First-principles data

When tetrakis(dimethylamido)hafnium adsorbed on a full inhibitor layer of butanoic acid (bound by nPrCOOH + OH* → C4H7O2* + H2O; 3.4 per nm²) on amorphous SiO2 with 4.1 OH per nm² (1.45 nm² cell) is calculated with transition-state theory on r²SCAN+rVV10 (remark: not checked against measurements; one patch of a glass that a learned potential made; the slab has a lower form; with estimated vibrations), the Arrhenius activation energy of molecular desorption (250 °C) is 0.73 eV, the log10 of the prefactor of molecular desorption in s⁻¹ (250 °C) is 19.1, the log10 of the rate constant of molecular desorption in s⁻¹ (150 °C) is 10.4 and the log10 of the rate constant of molecular desorption in s⁻¹ (250 °C) is 12.1.
When HfCl4 adsorbed on a full inhibitor layer of aniline (bound by aniline + OH* → C6H6N* + H2O; 4.3 per nm²), less one molecule per cell, on amorphous InGaZnO₄ with 6.9×10¹⁴ OH/cm² (1.16 nm² surface unit cell) is calculated with transition-state theory on HSE06-D3(BJ)//r²SCAN+rVV10 (remark: not checked against measurements; one patch of a glass that a learned potential made; the slab has a lower form; with estimated vibrations), the Arrhenius activation energy of molecular desorption (250 °C) is 1.38 eV, the log10 of the rate constant of molecular desorption in s⁻¹ (150 °C) is 2.6, the log10 of the rate constant of molecular desorption in s⁻¹ (250 °C) is 5.7 and the log10 of the rate constant of molecular desorption in s⁻¹ (350 °C) is 7.9.
We ran transition-state theory on rev-vdW-DF2//r²SCAN+rVV10 on (cyclopentadienyl)tris(dimethylamido)hafnium adsorbed on a full inhibitor layer of butyltrihydroxysilane (bound by Si(nBu)(OH)3 + NH2* → SiC4H11O3* + NH3; 3.4 per nm²), less one molecule per cell, on amorphous Si3N4 with 4.3 NH2 and 4.3 NH per nm² (1.16 nm² cell) (remark: not checked against measurements; one patch of a glass that a learned potential made; the reference layer relaxed to a lower form; the slab has a lower form; with estimated vibrations) and found that its Arrhenius activation energy of molecular desorption (250 °C) is 1.01 eV, its log10 of the rate constant of molecular desorption in s⁻¹ (150 °C) is 7.1, its log10 of the rate constant of molecular desorption in s⁻¹ (250 °C) is 9.4 and its log10 of the rate constant of molecular desorption in s⁻¹ (350 °C) is 10.9.
We ran transition-state theory on r²SCAN+rVV10 on dicarbonyl(cyclopentadienyl)(ethyl)ruthenium adsorbed on clean Ru(0001) (1.01 nm² surface unit cell) and found that its Arrhenius activation energy of molecular desorption (250 °C) is 3.21 eV, its log10 of the prefactor of molecular desorption in s⁻¹ (250 °C) is 19.8, its log10 of the rate constant of molecular desorption in s⁻¹ (150 °C) is -18.4, its log10 of the rate constant of molecular desorption in s⁻¹ (250 °C) is -11.1, its log10 of the rate constant of molecular desorption in s⁻¹ (350 °C) is -6.1 and its log10 of the rate constant of molecular desorption in s⁻¹ (450 °C) is -2.6.
When H2O adsorbed on a full inhibitor layer of 3-hexyne (bound by hexyne → C6H9* + ½ H2; 3.3 per nm²) on bare Mo(110) (1.54 nm² cell) is calculated with transition-state theory on r²SCAN+rVV10 (remark: this method missed its lab check on layers' densities and losses), the Arrhenius activation energy of molecular desorption (250 °C) is 0.45 eV, the log10 of the prefactor of molecular desorption in s⁻¹ (250 °C) is 16.8, the log10 of the rate constant of molecular desorption in s⁻¹ (150 °C) is 11.4 and the log10 of the rate constant of molecular desorption in s⁻¹ (250 °C) is 12.4.
When HfCl4 adsorbed on a full inhibitor layer of bis(dimethylamino)dimethylsilane (bound by SiMe2(NMe2)2 + H* → SiC4H12N* + C2H7N; 2.3 per nm²), less one molecule per cell, on hydroxylated monoclinic ZrO2(-111), with 4.5 bridging OH per nm² (1.33 nm² cell) is calculated with transition-state theory on HSE06-D3(BJ)//r²SCAN+rVV10 (remark: not checked against measurements; with estimated vibrations), the Arrhenius activation energy of molecular desorption (250 °C) is 3.49 eV, the log10 of the rate constant of molecular desorption in s⁻¹ (150 °C) is -24.3, the log10 of the rate constant of molecular desorption in s⁻¹ (250 °C) is -16.4 and the log10 of the rate constant of molecular desorption in s⁻¹ (350 °C) is -11.0.
When dicarbonyl(methylcyclopentadienyl)(nitrosyl)molybdenum adsorbed on a full inhibitor layer of acetic acid (bound by AcOH + OH* → C2H3O2* + H2O; 5.4 per nm²) on amorphous Al₂O₃ with 7.2×10¹⁴ OH/cm² (1.11 nm² surface unit cell) is calculated with transition-state theory on r²SCAN+rVV10 (remark: not checked against measurements; one patch of a glass that a learned potential made; the reference layer relaxed to a lower form; the slab has a lower form; with estimated vibrations), the Arrhenius activation energy of molecular desorption (250 °C) is 0.59 eV, the log10 of the prefactor of molecular desorption in s⁻¹ (250 °C) is 17.9, the log10 of the rate constant of molecular desorption in s⁻¹ (150 °C) is 10.8, the log10 of the rate constant of molecular desorption in s⁻¹ (250 °C) is 12.2 and the log10 of the rate constant of molecular desorption in s⁻¹ (350 °C) is 13.1.
When bis(acetylacetonato)dicarbonylruthenium adsorbed on amorphous Ta₂O₅ with 4.7×10¹⁴ OH/cm² (1.27 nm² surface unit cell) is calculated with transition-state theory on optB88-vdW//r²SCAN+rVV10 (remark: not checked against measurements; crowded by its periodic images; one patch of a glass that a learned potential made; the slab has a lower form), the Arrhenius activation energy of molecular desorption (250 °C) is 1.82 eV, the log10 of the rate constant of molecular desorption in s⁻¹ (150 °C) is -0.4, the log10 of the rate constant of molecular desorption in s⁻¹ (250 °C) is 3.7, the log10 of the rate constant of molecular desorption in s⁻¹ (350 °C) is 6.6 and the log10 of the rate constant of molecular desorption in s⁻¹ (450 °C) is 8.6.